DFT results

BLYP gives the magnesium cadmium zinc oxide MgCdZnO3 in P21/m, No. 11 (remark: doubtful: it includes the strain energy of another functional's geometry) a formation enthalpy of -1.76 eV atom⁻¹.
PBEsol gives Al2NP in P3m1 a formation enthalpy of -0.68 eV atom⁻¹.
PBEsol predicts that the nickel boride Ni2B in I4/mcm, No. 140 (remark: doubtful: it includes the strain energy of another functional's geometry) has a formation enthalpy of -0.34 eV atom⁻¹. Experimentally, it has a formation enthalpy of -63.8 kJ/mol, or -0.22 eV/atom (tetragonal, 298 K).
PBEsol predicts that ordered K2Se1.5S1.5 in P1, No. 1 has a formation enthalpy of -0.79 eV atom⁻¹.
PET-OMat-S+D3(BJ) (machine-learned potential) predicts that Ag4AlGa3Se4Te4 in C2, No. 5 has a formation enthalpy of -0.32 eV atom⁻¹.
PBEsol predicts that a sheet of Pd2TeSe3 (remark: doubtful: it includes the strain energy of another functional's geometry) has a formation enthalpy of -0.19 eV atom⁻¹.
revPBE gives the hafnium zirconium titanium nitride HfZr2TiN4 in R3m, No. 160 (remark: doubtful: it includes the strain energy of another functional's geometry) a formation enthalpy of -1.77 eV atom⁻¹.
PBE+D3(BJ) gives BiSb3Se2Te4 in Cm, No. 8 a formation enthalpy of -0.22 eV atom⁻¹.
MACE-MPA-0 (machine-learned potential) predicts that chalcopyrite CuAlS2 has a formation enthalpy of -0.82 eV atom⁻¹.
LDA predicts that a two-dimensional (2D) nanosheet of ordered Hf0.8Ti0.2S2 in C2/m, No. 12 (1L nanosheet) (remark: doubtful: it includes the strain energy of another functional's geometry) has a formation enthalpy of -1.67 eV atom⁻¹.
PET-OMat-S (machine-learned potential) gives the molybdenum rhenium sulfide MoReS4 in Pmmn, No. 59 (remark: doubtful: it includes the strain energy of another functional's geometry) a formation enthalpy of -0.60 eV atom⁻¹.
PBEsol gives HfTiSi2 in Pmn21 a formation enthalpy of -0.86 eV atom⁻¹.